DFT results

* TaNbRu (No. 42): OFR2 near-Fermi-level density of states (DOS, window half-width ≈ 0.4 eV) 0.850 states/eV per atom, excess enthalpy over a mechanical mixture of I4/mmm Ta<sub>2</sub>Ru and I4/mmm Nb<sub>2</sub>Ru -2.441 meV/atom
* BaIn2Se2Te2 (Cccm): PBEsol volume per atom 33.9 Å³/atom
* BaHBrCl (No. 6), P = 1 GPa: HSE06 (remark: without LO-TO splitting) maximum zone-center phonon frequency (no LO-TO splitting) 4387 1/cm
* HgZn<sub>2</sub>S<sub>2</sub>Te (No. 44): BEEF-vdW near-Fermi-level density of states (DOS, window half-width ≈ 0.2 eV) 0.055 states/eV per atom
* Mg<sub>3</sub>Cu<sub>2</sub>In (No. 123), +1.5% biaxial strain parallel to (001): HSE06 (remark: doubtful: this method may have relaxed the cell to another structure than the given one) lowest ω<sub>opt</sub>(Γ) (< 0 if imaginary) 65.77 1/cm
* GaAsO4 (F-43m): PBEsol electron effective mass m* 0.33 mₑ
* CsRb3S2 (P-4m2): PBEsol calculated E<sub>g</sub>^dir 1.979 eV
* Hg<sub>2</sub>BeSeTe<sub>2</sub> (No. 44), P = 3 GPa: OFR2 volume per atom 26.7 Å³/atom
* Ru<sub>2</sub>Ga<sub>3</sub> (No. 139): PBEsol bulk modulus K 192 GPa
* Sr<sub>2</sub>Mg<sub>2</sub>PdPtSi<sub>4</sub> (No. 21), +0.75% biaxial strain parallel to (100): r2SCAN+SOC volume per atom 19.7 Å³/atom
* B<sub>5</sub>N<sub>4</sub>As (No. 82): TASK (remark: doubtful) electron effective mass m* 0.34 mₑ
* YPt6Sb (P4/mmm): PBEsol elastic stiffness coefficient c<sub>33</sub> 267.5 GPa, elastic stiffness coefficient c<sub>44</sub> 68.95 GPa, ν (Hill average) 0.381, longitudinal sound velocity v<sub>l</sub> (polycrystalline) 4.011 km s⁻¹, polycrystalline shear wave velocity 1.758 km s⁻¹, Debye temperature from elastic wave velocities 231.8 K
* HfTiB<sub>4</sub> (No. 191): LDA volume per atom 8.8 Å³/atom
* CsAuCdSe<sub>2</sub> (No. 67), -0.75% biaxial strain parallel to (001): PET-OMAD-S (machine-learned potential) volume per atom 29.6 Å³/atom
* Mg4Bi2AsPO12 (Amm2): PBEsol+D3(BJ) (remark: doubtful: it includes the strain energy of another functional's geometry) excess enthalpy over a mechanical mixture of Cmcm Mg<sub>2</sub>BiPO<sub>6</sub> and Cmcm Mg<sub>2</sub>BiAsO<sub>6</sub> 2.698 meV/atom
* Ti<sub>4</sub>CuAl<sub>5</sub> (No. 187): HSE06 near-Fermi-level density of states (DOS, window half-width ≈ 0.2 eV) 0.692 states/eV per atom
* CaPdGe (P63/mmc): MACE-MPA-0 (machine-learned potential) bulk modulus K 54 GPa
* BeZn<sub>4</sub>Se<sub>2</sub>Te<sub>3</sub> (No. 8): r2SCAN volume per atom 24.9 Å³/atom
* ScPdAg (No. 63), strained +1.5% in shear between [010] and [100]: r2SCAN lowest ω<sub>opt</sub>(Γ) (< 0 if imaginary) 59.24 1/cm
* Ti<sub>3</sub>Se<sub>2</sub>S<sub>4</sub> (No. 12), P = 1 GPa: LDA near-Fermi-level density of states (DOS, window half-width ≈ 0.2 eV) 0.254 states/eV per atom
* MgHfRh₄Zn₂ (P4/mmm): MACE-MPA-0 (machine-learned potential) elastic stiffness coefficient c<sub>44</sub> 90.58 GPa, ν (Hill average) 0.308, longitudinal sound velocity v<sub>l</sub> (polycrystalline) 4.939 km s⁻¹, polycrystalline shear wave velocity 2.601 km s⁻¹, Debye temperature from elastic wave velocities 351.6 K
* Sc<sub>3</sub>RbCu<sub>2</sub>O<sub>6</sub> (No. 12): LDA+U (remark: doubtful: the cell and its end members may not have kept one structure) excess enthalpy over a mechanical mixture of R-3m ScCuO<sub>2</sub> and R-3m ScRbO<sub>2</sub> 138.3 meV/atom
* CsKLi2Te2 (P-3m1): PBEsol harmonic mean of the directional hole effective masses 0.647 mₑ, Hill-averaged shear modulus G<sub>H</sub> 11.44 GPa, VRH Young's modulus 28.47 GPa, elastic stiffness coefficient c<sub>11</sub> 35.62 GPa, elastic stiffness coefficient c<sub>12</sub> 6.29 GPa
* Cd<sub>3</sub>Au<sub>3</sub>Ag<sub>2</sub> (No. 12): MACE-MPA-0 (machine-learned potential) volume per atom 19.0 Å³/atom
* enargite-type copper thiophosphate, -1% biaxial strain parallel to (010): PBEsol (remark: doubtful) static dielectric constant κ 11.3
* Co<sub>2</sub>AlSi<sub>2</sub> (No. 164), +0.75% biaxial strain parallel to (10-10): HSE06 calculated bandgap 0.00 eV
* CN (No. 58), [010] axis strained uniaxially by +1%: optB88-vdW lowest ω<sub>opt</sub>(Γ) (< 0 if imaginary) 296.1 1/cm
* Al<sub>6</sub>P<sub>5</sub>As (No. 115), [001] axis strained uniaxially by +1.6%: r2SCAN lowest ω<sub>opt</sub>(Γ) (< 0 if imaginary) 82.68 1/cm, κ<sub>l</sub>,avg (300 K) 55.33 W/mK, κ<sub>L</sub> perpendicular to c at 300 K 64.55 W/mK, c-axis lattice thermal conductivity at 300 K 36.90 W/mK, Tr(κ<sub>L</sub>)/3 at 300 K with zero isotopic mass variance 55.33 W/mK
* pyrite-type palladium diselenide, +1.5% biaxial strain parallel to (001): PBEsol mass density 7.466 g/cc, mean nearest-neighbour distance 2.481 Å, longest Se bond length in the first coordination shell 2.604 Å; vs measured: unstrained PdSe2 (distorted pyrite-type orthorhombic, Pbca): density = 6.77 g/cm³
* Sc<sub>3</sub>HfN<sub>4</sub> (No. 65): MACE-MPA-0 (machine-learned potential) (remark: without LO-TO splitting) maximum zone-center phonon frequency (no LO-TO splitting) 610 1/cm
* GaB<sub>2</sub>P<sub>3</sub> (No. 156): HSE06 polycrystalline shear wave velocity 5.473 km s⁻¹, Debye temperature from elastic wave velocities 739.9 K
* I8BrCl3 (P1), -2.25% biaxial strain in the (100) plane: HSE06+D3(BJ) (remark: without LO-TO splitting) maximum zone-center phonon frequency (no LO-TO splitting) 340 1/cm